Simulation summary

SrNiBN (P4/nmm) by r2SCAN → density 5.40 g/cm³, energy relative to the most stable decomposition products 29 meV per atom, crystal binding energy relative to isolated atoms 5.19 eV per atom, DOS at EF 0.08 per eV per atom
TaNbN2 (Pm), (103) surface by r2SCAN → surface energy 2.89 J m-2
V3N (P21) by r2SCAN → energy relative to the most stable decomposition products 31 meV per atom, DOS at EF 0.54 per eV per atom
rutile germanium dioxide (P42/mnm, no. 136) by HSE06 → theoretical Eg^dir 3.82 eV, theoretical SOC-corrected band gap 3.82 eV, density 6.25 g/cm³, energy relative to the most stable decomposition products -457 meV per atom [expt.: band gap = 4.68 eV (rutile), density = 6.239 g/cm³ (α, tetragonal, 293 K)]
Tc2N (P63/mmc) by r2SCAN → density 10.44 g/cm³, energy relative to the most stable decomposition products -27 meV per atom, crystal binding energy relative to isolated atoms 5.98 eV per atom, DOS at EF 0.46 per eV per atom
TbSb (terbium antimonide) (P63/mmc, no. 194), spin-restricted by r2SCAN+rVV10 → density 7.75 g/cm³, DOS at EF 0.125 per eV per atom
Sn3SbAs2(01-12) surface (P-3m1, no. 164) by r2SCAN+rVV10 → work function φ 4.36 eV
CuGdO2 (Pnma, no. 62) by r2SCAN → bulk modulus 110 GPa
PbSr2SbO6 (P21/c, no. 14) by r2SCAN+rVV10 → magnetic moment 0.00 Bohr magnetons per atom
Sc2Mg12N3 (R-3m) by r2SCAN → electrical resistivity of a square nanowire 8 nm wide at 300 K (r2SCAN, with any SOC correction) 15.2 uOhm cm, r2SCAN Drude scattering time τ of electrons at 300 K, including any SOC correction 21.4 fs, ρph(77 K) from Ziman's formula (r2SCAN, with any SOC correction) 1.23 uOhm cm, plasma frequency (r2SCAN, with any SOC correction) 4.66 eV, temperature coefficient of the phonon-limited resistivity at 300 K (r2SCAN, with any spin-orbit correction) 0.384 % per K, ratio of the largest to the smallest principal resistivity 127.31
BeZnSe2 (I-42d, no. 122), temperature: 300 by Boltzmann equation in PET-MAD, on a structure that the potential relaxed and DFT didn't → mean lattice thermal conductivity κL at 300 K (BTE, machine learning potential) 18.37 W m-1 K-1, MLIP-BTE lattice thermal conductivity κL in the best-conducting direction at 300 K 18.72 W m-1 K-1, lattice thermal conductivity along the least conductive direction at 300 K (BTE, machine-learned potential) 17.67 W m-1 K-1, highest-to-lowest directional ratio of lattice thermal conductivity κl at 300 K obtained by solving the BTE with a machine learning potential (MLP) 1.06, average isotopically pure lattice thermal conductivity at 300 K (BTE, machine-learning potential) 19.86 W m-1 K-1, average phonon linewidth-to-frequency ratio at 300 K from the Boltzmann transport equation with a machine-learned interatomic potential 0.51 %
Mg3Hg (Pm-3m), (221) surface by r2SCAN → surface energy 0.72 J m-2
Be2NiCo(114) surface (I4/mmm, no. 139), spin-restricted by r2SCAN → surface energy 2.99 J m-2
ReTaSc2C4 (P63/mmc, no. 194) by r2SCAN → shear modulus G 187 GPa, Young's modulus of elasticity 454 GPa
IrPt3NaCs2Te6 (R-3m, no. 166) by HSE06 → theoretical Eg^dir 1.63 eV
GaCsP2 (P21, no. 4) by HSE06 → theoretical Eg^dir 2.70 eV
Bi3ZrN (P2/m, no. 10), wavelength: 633, thickness: 10 by r2SCAN → minimum plasma energy over polarizations 0.38 eV, ratio of the second-largest to the largest principal plasma energy 0.96, reflectance at 633 nm 76 %, localised surface plasmon Q factor (−ε1/ε2) for 633 nm light 0.68, CIELAB lightness 91, a* value -1
Cd2AuGaTe4 (I-4) by r2SCAN+rVV10 → average volume per atom 32.0 Å^3/atom
Sc5HfTi2N8 (P2/m) by r2SCAN → density 5.83 g/cm³, energy relative to the most stable decomposition products 21 meV per atom, crystal binding energy relative to isolated atoms 6.75 eV per atom, DOS at EF 0.21 per eV per atom
CrFe3Bi4O12 (P1, no. 1) by a switching path (energies and Berry phases in r2SCAN) → theoretical polarization switching field 4.0 MV/cm
V2Al4O11 (P321, no. 150), temperature: 300 by r2SCAN+D4 → r2SCAN-BTE phonon thermal conductivity at 300 K, maximised over all directions 11.98 W m-1 K-1, direction-averaged phonon thermal conductivity of the isotopically pure crystal at 300 K from the Boltzmann transport equation with r2SCAN 8.67 W m-1 K-1, τ_4ph⁻¹/τ_tot⁻¹ for heat-carrying modes (r2SCAN-BTE, T = 300 K) 6.8 %, phonon mean free path at 50% cumulative lattice thermal conductivity at 300 K (BTE, r2SCAN) 42.7 nm, a-axis lattice thermal conductivity at 300 K (r2SCAN, phonon BTE) 11.98 W m-1 K-1, κph(300 K) parallel to b from the Peierls–Boltzmann equation at the r²SCAN level 11.98 W m-1 K-1
Co2CaO4 (Pnma, no. 62) by HSE06 → theoretical Eg^dir 3.55 eV
Ag2Pt2B (P63/mmc, no. 194) by r2SCAN → E_f -0.13 eV per atom
CePbTeO6 (Pna21, no. 33) by PBEsol → bulk modulus 83 GPa
W4Sn9Se4S19 (P3, no. 143) by HSE06+D3 → theoretical VBM–CBM gap 0.73 eV
PbTl2Rb2O6 (C2/m, no. 12) by full matrix elements in PBEsol, on HSE06's bands → full-matrix-element electron mobility 110 cm2/V·s
SbSe (Cmce, no. 64), temperature: 600, bands: hse06, carriers: electrons, doping: 19 by r2SCAN's bands fitted to HSE06's (with spin-orbit coupling) → bandgap of the input band structure (HSE06 with SOC) 0.44 eV
RuGe (Pnma) by r2SCAN → density 9.81 g/cm³, energy relative to the most stable decomposition products 56 meV per atom, crystal binding energy relative to isolated atoms 5.30 eV per atom, DOS at EF 0.75 per eV per atom
Bi2TeS2 (Pnma) by r2SCAN → density 6.35 g/cm³, energy relative to the most stable decomposition products 42 meV per atom, crystal binding energy relative to isolated atoms 2.89 eV per atom
Y3S4 (I4/mmm) by r2SCAN → average volume per atom 23.7 Å^3/atom
Cu4Si2SeS5 (P1, no. 1), gap: own, wavelength: 248, period: 100, width: 30, height: 150 by Meep, on r2SCAN → ER of the wire-grid polarizer (WGP) at 248 nm 27.4 dB, WGP transmission T (λ = 248 nm) 46 %
Al2Mn5VSi10 (P2, no. 3) by r2SCAN → theoretical VBM–CBM gap 0.00 eV